Q: What does r2SCAN ΔSCF on r2SCAN+rVV10 geometries give for a Cl atom (in Cl3Si; bonded to Si, and to Hf of the surface; Cl-Si 2.22 Å, Cl-surface Hf 2.67 Å) of the adsorbed product of the step SiCl3* → SiCl2* + Cl* (earlier: Si2Cl6 dissociates at its bond to SiCl3; SiCl3 = trichlorosilyl) on clean m-HfO₂(1̄11) (0.76 nm⁻² coverage) (remark: not checked against measurements; the product may have lower forms)?
A: The Cl 2p3/2 binding energy shift relative to Cl bonded to Si in gas-phase Si₂Cl₆ is -1.75 eV, the initial-state term of ΔEB(Cl 2p3/2) relative to Cl attached to Si in Si₂Cl₆ gas is -0.26 eV and the Cl 2p3/2 core-level shift minus its initial-state part, relative to Cl bonded to Si in gas-phase Si₂Cl₆ is -1.49 eV.